First-principles data

We ran HSE06-D3(BJ)//r²SCAN+rVV10 on the etch step (*N)2(*NH)SiCl + HCl(g) + H2O(g) → (*N)2SiCl2···*NH2 + H2O(g) (HCl adding across the Si-N back bond (to *NH), with H2O as the proton's relay) on β-Si<sub>3</sub>N<sub>4</sub>(0001) surface with 6.0 Cl atoms and 6.0 NH groups per nm² (1.50 nm² cell) (remark: one edge is a state of the slab's back) and found that its computed electronic band gap of the thin slab prior to the step, with surface states included is 4.97 eV, its slab valence band maximum (VBM) including surface states, relative to vacuum, before reaction is -7.07 eV, its slab LUMO energy vs. vacuum before the reaction step is -2.10 eV, its computed E<sub>LUMO</sub> − E<sub>HOMO</sub> of the reacted thin slab (surface states counted, any gas product removed) is 4.86 eV, its E<sub>HOMO</sub> of the reacted slab (E<sub>vac</sub> = 0, any gas product removed) is -7.24 eV and its lowest unoccupied eigenvalue of the reacted slab, referenced to the vacuum level, with no gas-phase products present is -2.37 eV.

We ran HISS on Cl_O in amorphous In-Zn oxide (In:Zn = 1:1) (remark: a learned potential made the glass; not checked against measurements; some sites trap no further electrons; some of its traps are shallow in r2SCAN, and may ionise in a larger cell) and found that its standard deviation among sites of the thermodynamic charge transition level (+1/-1) is 0.28 eV.

We ran ωB97M-V/SMD//B3LYP-D4 on H<sub>3</sub>PO<sub>4</sub>-promoted Si–O bond cleavage by water in the hafnium silicate cluster Si(OH)<sub>3</sub>-OHf(OH)<sub>3</sub> in aqueous solution (3 further explicit waters, etchant at 1 mol/L, associative path) (remark: this method missed its lab check; the metal has fewer neighbors than in many solids, so may react far more easily than its film; the metal may hold too few waters; forms with a further bridge, which can be much lower, were left out) and found that its log₁₀(k<sub>TST</sub>/s⁻¹) per bond (25 °C, [etchant] = 1 M) is -1.5.

We ran PBEsol on r²SCAN+rVV10 geometries on anatase TiO<sub>2</sub>:Gd,H (1 Gd replacing Ti, 1 interstitial H, 16-formula-unit cell) (lowest arrangement found, stress-free, space group Pm, the ideal anatase cell's axes a ≤ b) (remark: not checked against measurements) and found that its average Born effective charge of Ti along the a axis is 6.26 e, its avg. Ti Born effective charge (BEC, bb component) is 6.31 e, its average Born effective charge of Ti along the c axis is 5.56 e, its average Born effective charge of Gd along the a axis is 4.00 e, its avg. Gd Born effective charge (BEC, bb component) is 4.56 e and its average Born effective charge of Gd along the c axis is 4.25 e.

We ran PBEsol on r²SCAN geometries on In diffusion by exchange with a vacancy in Pd<sub>2</sub>Si (dipalladium silicide) (space group No. 189) (on Pd's site, paired with a vacancy of Pd) (remark: not checked against measurements; the host rearranges differently round the pair and the lone vacancy) and found that its solute–vacancy binding energy (positive = attractive) is 0.17 eV.

We ran r²SCAN+rVV10 on one Ar atom in amorphous SiOₓ with x = 1.5 (modelled as Si44O66) (at one cell's lowest site, centred 3.08 Å from the nearest atom of the undisturbed glass, closest contact Ar to O 3.14 Å) (remark: not checked against measurements; the glass is a bond-switching model) and found that its solution energy E<sub>sol</sub> (gas-phase reference, negative = bound) is -0.26 eV and its ZPE correction to the solution energy is 0.01 eV.

We ran DD-r²SCAN on a Rh-on-Ti substitution (Rh<sub>Ti</sub>) in rutile titanium(IV) oxide (net spin 2 μB at charge +1 and 1 μB at charge 0, in a metastable form at charge +1 and 0) (remark: depends on the cell's size; the host also self-traps holes; such barriers missed their lab check, and real ones can be far lower) and found that its E<sub>b</sub>,p (classical, CC diagram, q = 0 before capture) is 0.03 eV and its hole capture barrier from Marcus theory (initial charge state 0) is 0.02 eV.

We ran RPBE ΔSCF on r²SCAN+rVV10 geometries on an O atom (bonded to C and Ru, and to Ru of the surface; O-C 1.39 Å, O-Ru 2.08 Å, O-surface Ru 2.04 Å) of intact adsorbed Ru(acac)3 on clean (0001) surface of ruthenium (coverage 0.63 per nm²) (remark: its lab check passed, but had no case like this; partly dissociated, with a bond stretched by over 18%) and found that its O 1s binding energy (referenced to the Fermi level, calibrated to one measured line) is 531.25 eV.

When the gas-phase dissociation Cu(acac)(NMe3) → Cu(acac) + NMe3 (acac: acetylacetonato) is calculated with ωB97M-V//ωB97X-D3(BJ) (remark: not checked against measurements), the 0 K bond dissociation energy is 1.27 eV.

When a Co-on-Ga substitution (Co<sub>Ga</sub>) in zinc-blende gallium monoarsenide (charge -1, spin 3/2, about Td symmetry, nucleus: As with 4 Ga at 2.45 to 2.46 Å, 10.12 Å from the atom with the most spin, mean of 12 alike) is calculated with DD-PBE0 on HSE06 geometries (remark: the isotropic part lacks core polarization), the ⁷⁵As isotropic hyperfine coupling constant a<sub>iso</sub> is 2.24 MHz and the axial hyperfine interaction parameter b for ⁷⁵As (where A∥ = a + 2b) is 0.26 MHz.

When a shorted capacitor of wurtzite Zn0.67Mg0.33O (0001) between Al-ended RhAl(001) electrodes (8 cation planes thick, ordered alloy with zigzag chains of the rarer cation, CsCl-type RhAl strained to fit the film, single domain) is calculated with r²SCAN+rVV10 (remark: not checked against measurements; the electrode is strained by up to 5.8%; an interface reacted; a band edge is near the Fermi level in r2SCAN+rVV10, so carriers may spill into the film), the out-of-plane polarization at the film center normalized to the bulk value is 102 %.

We ran HISS on a pair made of a B-on-Ga substitution and a N monovacancy (B<sub>Ga</sub>–V<sub>N</sub>) in wurtzite gallium mononitride (space group No. 186) (net spin 1 μB at charge +2 and 0 μB at charge +1, in a metastable form at charge +1) (remark: one charge is never the lowest (negative U)) and found that its ΔQ (+2/+1) is 3.89 amu^½ Å and its maximum displacement of any atom between the q = +2 and q = +1 geometries is 0.29 Å.